Computed values

Ga1 Mn2 Nb1 in Fm-3m by r2SCAN meta-GGA → Drude plasma energy ħΩ_p 4.44 eV, RMS Fermi velocity 4.39 ×10⁵ m/s, figure of merit ρ_0λ 11.2 ×10⁻¹⁶ Ω m², degree of transport spin polarisation 1 %
Bi1 Pt1 Ti6 in Pm-3 by r2SCAN meta-GGA → Drude plasma energy ħΩ_p 1.89 eV, RMS Fermi velocity 1.88 ×10⁵ m/s, figure of merit ρ_0λ 29.4 ×10⁻¹⁶ Ω m²
C3 Ti4 Zn1 in P63/mmc by r2SCAN meta-GGA → Drude plasma energy ħΩ_p 3.26 eV, RMS Fermi velocity 4.41 ×10⁵ m/s, figure of merit ρ_0λ 21.0 ×10⁻¹⁶ Ω m², minimum unscreened plasma frequency 1.77 eV, ω_p,max 3.79 eV, ρλ along the most favorable axis 16.0 ×10⁻¹⁶ Ω m²
Ba2 Mg1 Zn5 in P1 by r2SCAN meta-GGA → Drude plasma energy ħΩ_p 3.28 eV, RMS Fermi velocity 4.65 ×10⁵ m/s, figure of merit ρ_0λ 22.8 ×10⁻¹⁶ Ω m², minimum unscreened plasma frequency 2.59 eV, ω_p,max 3.73 eV, ρλ along the most favorable axis 17.6 ×10⁻¹⁶ Ω m²
Ga3 La2 Pt1 in Pmm2 by r2SCAN meta-GGA → Drude plasma energy ħΩ_p 2.97 eV, RMS Fermi velocity 3.08 ×10⁵ m/s, figure of merit ρ_0λ 18.8 ×10⁻¹⁶ Ω m², minimum unscreened plasma frequency 2.48 eV, ω_p,max 3.32 eV, ρλ along the most favorable axis 15.1 ×10⁻¹⁶ Ω m²
Mg1 Te8 Zr4 in C2/m by r2SCAN+rVV10 → Drude plasma energy ħΩ_p 2.86 eV, RMS Fermi velocity 4.90 ×10⁵ m/s, figure of merit ρ_0λ 30.3 ×10⁻¹⁶ Ω m², minimum unscreened plasma frequency 1.06 eV, ω_p,max 3.45 eV, ρλ along the most favorable axis 21.1 ×10⁻¹⁶ Ω m²
Zr2GaC in P63/mmc by r2SCAN meta-GGA → Drude plasma energy ħΩ_p 3.92 eV, RMS Fermi velocity 5.74 ×10⁵ m/s, figure of merit ρ_0λ 19.1 ×10⁻¹⁶ Ω m², minimum unscreened plasma frequency 1.85 eV, ω_p,max 4.62 eV, ρλ along the most favorable axis 14.1 ×10⁻¹⁶ Ω m²
Cr4 Ni15 Zn1 in P4/mmm by r2SCAN meta-GGA → Drude plasma energy ħΩ_p 2.95 eV, RMS Fermi velocity 1.90 ×10⁵ m/s, figure of merit ρ_0λ 13.9 ×10⁻¹⁶ Ω m², minimum unscreened plasma frequency 2.17 eV, ω_p,max 3.27 eV, ρλ along the most favorable axis 11.2 ×10⁻¹⁶ Ω m²